Simulation summary

r2SCAN+rVV10 gives one Ca atom on suspended single-layer 1H-MoS2 with two vertically aligned S vacancies, one per face (remark: not checked against measurements) a barrier to pass through the sheet from where it lands of 6.03 eV.
HSE06+rVV10 on r2SCAN+rVV10 geometries predicts that single Au atom on freestanding pristine monolayer 1T-TiS2 (remark: not checked against measurements) has a barrier to pass through the sheet from where it lands of 1.77 eV.
RPBE on r2SCAN+rVV10 geometries gives one Cr atom on unsupported monolayer 1H-MoS2 with a 21.8° tilt boundary of pentagon-heptagon pairs, S-S bonded (remark: not checked against measurements; a trap on the path costs more to leave; assumes that the spin changes freely; leaving the opening costs more) a barrier to pass through the sheet from where it lands of 0.21 eV.
RPBE on r2SCAN+rVV10 geometries gives one Sn atom on suspended single-layer 1H-WSe2 with two vertically aligned Se vacancies, one per face (remark: not checked against measurements) a barrier to pass through the sheet from where it lands of 3.29 eV.